Calculated properties

Formula; System; Functional; Remark; Result
bare NiAl (110) substrate; "F atom (in C4F4; bonded to C; F-C 1.31 Å; one of 2 alike) of reacted hexafluorobutadiene (split into 2 × F (on Al) and C4F4 (on Al and Ni)), adsorbed at an areal density of 1.08/nm²"; RPBE ΔSCF on r2SCAN+rVV10 geometries; "its lab check passed, but had no case like this; other products may be lower"; fluorine 1s electron binding energy below the Fermi level after calibration against a single experimental peak 687.40 eV
bare NiSi(010), in the setting Pnma, whose b is the shortest axis; "F atom (in C4F6, which has no bond to the surface; bonded to C; F-C 1.30 Å; one of 2 alike) of reacted octafluorocyclobutane (split into C4F6 (with no bond to the surface) and 2 × F (on Si)), coverage 0.89 per nm²"; RPBE ΔSCF on r2SCAN+rVV10 geometries; "its lab check passed, but had no case like this; the thin slab distorts; the surface is metastable, as it has a lower form; other products may be lower; a charge-transfer final state, so the main line may lie higher"; fluorine 1s electron binding energy below the Fermi level after calibration against a single experimental peak 688.26 eV
OH/H-terminated Si(100)-(2×1) (one of each per dimer, all OH on the same side of the dimer row); F atom (bonded to 2 Si of the surface) of reacted NF3 (split into N (on Si) and 3 × F (on Si)), adsorbed at an areal density of 0.85/nm²; r2SCAN ΔSCF on r2SCAN+rVV10 geometries; other products may be lower; F 1s binding energy (referenced to the vacuum level of the adsorbate-free surface, calibrated to one measured line) 691.84 eV
adsorbate-free Ir (111) facet; "F atom (bonded to S; F-S 1.57 Å; one of 2 alike) of intact adsorbed SF4, adsorbed at an areal density of 0.98/nm²"; r2SCAN ΔSCF on r2SCAN+rVV10 geometries; "its lab check passed, but had no case like this; at best metastable, as a reacted form is lower"; fluorine 1s electron binding energy below the Fermi level after calibration against a single experimental peak 686.42 eV
a-Al2O3 (7.2 F/nm²); "surface F atom (bonded to Al; 0.5 Å below the surface's top heavy atom; one of 2 alike)"; r2SCAN ΔSCF on r2SCAN+rVV10 geometries; "its lab check passed, but had no case like this; one small patch, and a learned potential made the glass; the surface is metastable, as it has a lower form"; F 1s BE (vs. E_vac, one-point calibration to experiment) 690.53 eV
fluorinated (-111) facet of m-HfO2 (θ_F = 18.3 nm⁻²); "surface F atom (bonded to 2 Hf; 0.3 Å below the adsorbate-free surface's top heavy atom; one of 2 alike) beside intact adsorbed acetylacetone (enol), adsorbed at an areal density of 0.76/nm²"; r2SCAN ΔSCF on r2SCAN+rVV10 geometries; "its lab check passed, but had no case like this; the surface is metastable, as it has a lower form; a bond of the surface opens"; F 1s binding energy (referenced to the vacuum level of the adsorbate-free surface, calibrated to one measured line) 692.09 eV
bare Ge(100), with buckled dimers (p(2×2)); "F atom (bonded to Ge of the surface; one of 3 alike) of reacted ClF3 (split into Cl (on Ge) and 3 × F (on Ge)), coverage 0.78 per nm²"; PBEsol ΔSCF on r2SCAN+rVV10 geometries; other products may be lower; F 1s binding energy (referenced to the vacuum level of the adsorbate-free surface, calibrated to one measured line) 688.78 eV
Mo(110), with half a layer of O in threefold hollows (2×1); "F atom (bonded to 2 Mo of the surface; F-surface Mo 2.09 to 2.12 Å; one of 2 alike) of reacted NF3 (split into N (on Mo) and 3 × F (on Mo)), coverage 0.89 per nm²"; PBEsol ΔSCF on r2SCAN+rVV10 geometries; "its lab check passed, but had no case like this; other products may be lower"; fluorine 1s electron binding energy below the Fermi level after calibration against a single experimental peak 683.93 eV
α-cristobalite SiO2(101) surface with 4.9 single silanol groups per nm²; "F atom (in FXe; bonded to Xe) of reacted XeF2 (split into FHOXe (with OH from the slab, with no bond to the surface) and F (on Si)), adsorbed at an areal density of 0.61/nm²"; PBEsol ΔSCF on r2SCAN+rVV10 geometries; "its lab check passed, but had no case like this; other products may be lower"; F 1s binding energy (referenced to the vacuum level of the adsorbate-free surface, calibrated to one measured line) 689.75 eV
β-Si3N4(0001) with 6.0 NH2 and 6.0 NH per nm²; "F atom (in ClF, which has no bond to the surface; bonded to Cl; accepting an H bond from N) of reacted ClF3 (split into ClF2 (with no bond to the surface) and F (on N)), coverage 0.67 per nm²"; PBEsol ΔSCF on r2SCAN+rVV10 geometries; "its lab check passed, but had no case like this; other products may be lower; less sure, as electrons probably drifted into a level that the hole pulls down"; F 1s binding energy (referenced to the vacuum level of the adsorbate-free surface, calibrated to one measured line) 688.50 eV
AlN(0001) surface with 3/4 of the topmost Al atoms terminated by NH2 and the remaining 1/4 by NH3; "F atom (in C4HF5; bonded to C; F-C 1.39 Å; one of 3 alike) of reacted hexafluorobutadiene (split into C4HF5 (with H from the slab, on N) and F (with no bond to the surface)), adsorbed at an areal density of 1.00/nm²"; HSE06 ΔSCF on r2SCAN+rVV10 geometries; "its lab check passed, but had no case like this; the slab has an unscreened polarization field; the slab's own field lowers the top's lines by roughly 0.55 eV against the substrate's; other products may be lower"; F 1s binding energy (referenced to the vacuum level of the adsorbate-free surface, calibrated to one measured line) 690.13 eV
adsorbate-free W (110) facet; "F atom (bonded to Si, and to W of the surface; F-Si 1.70 Å, F-surface W 2.22 Å) of intact adsorbed SiF4, adsorbed at an areal density of 0.88/nm²"; RPBE ΔSCF on r2SCAN+rVV10 geometries; "its lab check passed, but had no case like this; partly dissociated, with a bond stretched by over 18%; at best metastable, as a reacted form is lower"; fluorine 1s electron binding energy below the Fermi level after calibration against a single experimental peak 685.71 eV
bare non-crystalline InGaZnO4; F atom (bonded to Zn and Ga of the surface) of reacted CF2 (split into CF (on Ga and O) and F (on Ga and Zn)), adsorbed at an areal density of 0.86/nm²; r2SCAN ΔSCF on r2SCAN+rVV10 geometries; "its lab check passed, but had no case like this; one small patch, and a learned potential made the glass; other products may be lower"; F 1s binding energy (referenced to the vacuum level of the adsorbate-free surface, calibrated to one measured line) 690.20 eV
bare MgO (100) substrate; F atom (bonded to 2 Mg of the surface) of reacted F2 (split into 2 × F (on Mg)), adsorbed at an areal density of 0.71/nm²; r2SCAN ΔSCF on r2SCAN+rVV10 geometries; "its lab check passed, but had no case like this; other products may be lower"; F 1s binding energy (referenced to the vacuum level of the adsorbate-free surface, calibrated to one measured line) 687.91 eV
adsorbate-free Cu (111) facet; "F atom (bonded to 3 Cu of the surface; one of 2 alike) of reacted F2 (split into 2 × F (on Cu)), adsorbed at an areal density of 1.14/nm²"; PBEsol ΔSCF on r2SCAN+rVV10 geometries; "its lab check passed, but had no case like this; other products may be lower"; fluorine 1s electron binding energy below the Fermi level after calibration against a single experimental peak 683.12 eV
gaseous phosphorus pentafluoride (PF5); "F atom (bonded to P; F-P 1.54 Å; one of 3 alike), free molecule"; r2SCAN ΔSCF on r2SCAN+rVV10 geometries; -; "F 1s BE (vs. E_vac, one-point calibration to experiment) 695.28 eV; EB(F 1s) − EB(F 1s, F bonded to H in HF gas) 0.97 eV; initial-state term of ΔEB(F 1s) relative to F attached to H in HF gas 2.09 eV; final-state component ΔE_final of the F 1s shift from F bonded to H in HF gas -1.12 eV"
bare RuAl(110); "F atom (bonded to N; one of 3 alike) of intact adsorbed NF3, coverage 1.00 per nm²"; PBEsol ΔSCF on r2SCAN+rVV10 geometries; "its lab check passed, but had no case like this; at best metastable, as a reacted form is lower"; fluorine 1s electron binding energy below the Fermi level after calibration against a single experimental peak 685.20 eV
O/TiN(111) (1 ML in bulk-continuation N sites, 1/3 of the O present as OH); "F atom (bonded to Ti of the surface; one of 2 alike) of reacted F2 (split into 2 × F (on Ti)), adsorbed at an areal density of 1.08/nm²"; RPBE ΔSCF on r2SCAN+rVV10 geometries; "its lab check passed, but had no case like this; an idealized termination; other products may be lower"; fluorine 1s electron binding energy below the Fermi level after calibration against a single experimental peak 684.66 eV
gaseous tetrakis(trifluorophosphine)nickel (Ni(PF3)4); "F atom (bonded to P; one of 12 alike), isolated molecule"; PBEsol ΔSCF on r2SCAN+rVV10 geometries; its lab check passed, but lacked some of these elements; "F 1s BE (vs. E_vac, one-point calibration to experiment) 693.84 eV; EB(F 1s) − EB(F 1s, F bonded to H in HF gas) -0.47 eV"
bare anatase TiO2(101); "F atom (in F5Mo; bonded to Mo; F-Mo 1.85 Å) of reacted MoF6 (split into F5Mo (on O and Ti) and F (on Ti)), coverage 0.86 per nm²"; PBEsol ΔSCF on r2SCAN+rVV10 geometries; "its lab check passed, but had no case like this; other products may be lower"; F 1s binding energy (referenced to the vacuum level of the adsorbate-free surface, calibrated to one measured line) 690.26 eV
adsorbate-free Al (111) facet; "F atom (in F5W; bonded to W; one of 3 alike) of reacted WF6 (split into F5W (on Al) and F (on Al)), adsorbed at an areal density of 0.91/nm²"; RPBE ΔSCF on r2SCAN+rVV10 geometries; "its lab check passed, but had no case like this; other products may be lower"; fluorine 1s electron binding energy below the Fermi level after calibration against a single experimental peak 684.27 eV
adsorbate-free Co (0001) facet; "F atom (bonded to 3 Co of the surface; one of 3 alike) of reacted ClF3 (split into Cl (on Co) and 3 × F (on Co)), adsorbed at an areal density of 1.19/nm²"; PBEsol ΔSCF on r2SCAN+rVV10 geometries; "its lab check passed, but had no case like this; other products may be lower"; fluorine 1s electron binding energy below the Fermi level after calibration against a single experimental peak 683.84 eV